Simulation summary

monoclinic HfO$_{2}$ in P2$_{1}$/c, nitrogen on the oxygen site, charge +2, at a 3-fold site of O, C1 symmetry, atom: the defect's N, with 1 O and 2 Hf as neighbours by r2SCAN -> Einstein wavenumber ν̃_E in the stiffest direction with the remaining atoms held fixed 763 1/cm, Einstein-oscillator wavenumber ν̃_E for one atom vibrating along its second-stiffest axis in an otherwise rigid lattice 582 1/cm, ν̃_E (softest axis, all other atoms fixed) 347 1/cm
CHNH* → HCN* + H* on the Si-terminated (10$\bar{1}$1) surface of hexagonal MoSi$_{2}$ by harmonic transition-state theory on optB88-vdW//rev-vdW-DF2 (remark: the same calculation in rev-vdW-DF2 missed its lab check on barriers) -> log10 of the forward rate coefficient in s⁻¹ at 200 °C 0.6, log10 of the forward rate coefficient in s⁻¹ at 300 °C 2.8, log10 of the forward rate coefficient in s⁻¹ at 400 °C 4.4, log10 of the reverse rate coefficient in s⁻¹ per surface site at 300 °C, for unit coverages of the reacting species 2.0
gas-phase formation of the bare Sc⁺ ion via e⁻ + Sc(SH) → Sc⁺ + SH + 2e⁻ by PBE0-D3(BJ)//ωB97X-D3(BJ) (remark: not checked against measurements; a ground state's spin is unsure) -> thermochemical threshold E$_{th}$(0 K) 9.69 eV
wurtzite-type ZnO(10$\bar{1}$0), clean surface, ligand transfer O* + Htfac → O-H* + tfac* (tfac = trifluoroacetylacetonate), which hands tfac to a top Zn atom (originally bonded to 3 O), simulation cell with a 1.34 nm² cross-section parallel to the surface by r2SCAN+rVV10 (remark: not checked against measurements; a higher saddle may lie on the way; a lower path may exist; the saddle covers only a later part of the step; the saddle may be that of another motion) -> forward activation energy, relative to the initial state (IS) 0.08 eV, apparent activation barrier relative to the separated reactants -1.81 eV, overall activation energy, taken as the largest climb from any state to a later one 0.08 eV
InGaZnO$_{4}$ (amorphous), Ga atom (bonded to 4 O; 3.51 Å from the defect) at an O vacancy (charge +2; the missing O was bonded to 2 In and 1 Zn; nearest metals In at 1.9 Å, In at 2.3 Å, Zn at 2.4 Å, Ga at 3.4 Å and Ga at 3.5 Å) by r2SCAN (remark: not checked against measurements; a learned potential made the glass; includes a lasting rearrangement of the glass; without the cell's charged background, about 0.2 eV higher per unit of positive charge; with the core hole its sign may differ) -> initial-state ΔBE(Ga 1s) vs. the Ga mean in the defect-free film -0.22 eV, initial-state Ga 1s core-level binding energy shift relative to the same atom in the defect-free structure 0.04 eV
nickel palladium arsenide NiPdAs in P$\bar{6}$2m, at the r2SCAN equilibrium geometry by PBEsol + Boltzmann transport with a constant mean free path (remark: the same calculation in r2SCAN missed its lab check) -> initial slope dρ_H/dB of the ordinary Hall resistivity for B ∥ a at 295 K (negative if electron-like) 0.824 ×10⁻¹⁰ m³/C, 295 K low-field ordinary Hall coefficient (B along c, electrons negative, holes positive) 0.070 ×10⁻¹⁰ m³/C, ordinary R$_{H}$ at 295 K (low-field limit, directional average, negative if electron-like) 0.573 ×10⁻¹⁰ m³/C
the reaction Ru(CH2CHCHCH2)(PhEt)* → Ru(cyclo[C(CHCH3)CHCHCHCHCH])(CH2CHCHCH2)* + H* on Ru(10-11), PhEt: ethylbenzene by harmonic transition-state theory on r2SCAN+rVV10//rev-vdW-DF2 (remark: the same calculation in rev-vdW-DF2 missed its lab check on barriers; the barrier may be far too high, as the path may not begin at the reactant's lowest pose) -> log10 of the forward rate coefficient in s⁻¹ at 200 °C 5.1, log10 of the forward rate coefficient in s⁻¹ at 300 °C 6.5, log10 of the forward rate coefficient in s⁻¹ at 400 °C 7.5, log10 of the reaction probability per incident gas molecule at 300 °C 0.0
cubic Y$_{2}$O$_{3}$ in Ia$\bar{3}$, fluorine on the oxygen site, charge -1, atom: F with 4 Y at 2.30 to 2.40 Å and 5 O at 2.56 to 2.63 Å, part of the defect by HSE06 ΔSCF on r2SCAN geometries (remark: such values missed their lab check, which had only other elements) -> F 1s core-level binding energy shift relative to substitutional F on the O site in charge state +1 -2.00 eV